First-principles data

[DFT-PBEsol] Mo3InSe3 [P63/m], -2% biaxial strain in the (0001) plane: strain normal to the (0001) plane = 0.494 %
[DFT-PBE] C2 N1 Ta6 [No. 149], -1.5% isotropic strain within the (0001) plane: strain normal to the (0001) plane = 1.215 %
[DFT-PBEsol] Al3 As1 In1 N3 [No. 156], +2% isotropic strain within the (0001) plane: strain normal to the (0001) plane = -1.487 %
[DFT-PBEsol] La1 Pr1 Si4 Zn6 [No. 191], +1.2% isotropic strain within the (0001) plane: strain normal to the (0001) plane = -1.025 %
[DFT-PBEsol] Hf1 Si1 Ti1 [No. 194], +1.2% isotropic strain within the (0001) plane: strain normal to the (0001) plane = -0.750 %
[DFT-PBEsol] C1 N2 Nb2 Ta1 [No. 187], +3% isotropic strain within the (0001) plane: strain normal to the (0001) plane = -0.884 %
[DFT-PBEsol] ordered In₀.₆Ga₀.₄P [No. 160], -3% isotropic strain within the (0001) plane: strain normal to the (0001) plane = 1.701 %
[rev-vdW-DF2] Bi2 Ge1 Sn1 Te5 [No. 160], -1% isotropic strain within the (0001) plane: strain normal to the (0001) plane = 0.902 %
[DFT-PBEsol] K3NaTe2O6 [P-3], -2.4% biaxial strain in the (0001) plane: strain normal to the (0001) plane = 0.734 %
[PBE+D3(BJ)] S2 Ti1 [No. 164], -1.5% isotropic strain within the (0001) plane: strain normal to the (0001) plane = 0.621 %
[DFT-PBEsol] Al1 V1 [No. 187], -0.75% isotropic strain within the (0001) plane: strain normal to the (0001) plane = 0.307 %
[DFT-PBE] Al7 Co2 Cu4 Ni2 [No. 156], -1.2% isotropic strain within the (0001) plane: strain normal to the (0001) plane = 0.603 %
[DFT-PBEsol] C1 Ti1 Zr2 [No. 194], -0.8% isotropic strain within the (0001) plane: strain normal to the (0001) plane = 0.579 %
[DFT (r2SCAN)] C1 Hf1 N5 V5 [No. 156], -3.6% isotropic strain within the (0001) plane: strain normal to the (0001) plane = 2.313 %
[DFT-PBE] nickeline (NiAs), -1.6% isotropic strain within the (0001) plane: strain normal to the (0001) plane = 1.559 %
[PBE+D3(BJ)] Pb2SiGeN4 [P3m1], -1% biaxial strain in the (0001) plane: strain normal to the (0001) plane = 0.200 %